First-principles data

ZnWO4 (P2/c), Sb substituting for Zn, 1 in 4 by vdW-DF-C09 -> M_tot per cell 0.969 μB, largest atomic spin magnetic moment 0.249 μB
Cr₂TiZr₂N₅ (R3m), neutral Cr-site vacancy (site 1 of 2), 40-atom cell by HSE06 (remark: not the ground state; doubtful: the k-mesh, or the interpolation on it, may be too coarse) -> M_tot per cell 14 μB
magnesium orthosilicate (P3̄m1), Rh at the Mg position (site 1 of 2), 1 in 12 by PBEsol -> M_tot per cell 0.999 μB, largest atomic spin magnetic moment 0.805 μB
CsGdTe4 (P4/nbm), neutral Gd interstitial, 24-atom cell by PBEsol+SOC (remark: doubtful) -> M_tot per cell 34.21 μB, largest atomic spin magnetic moment 6.740 μB, maximum absolute site-resolved orbital moment m_orb 0.108 μB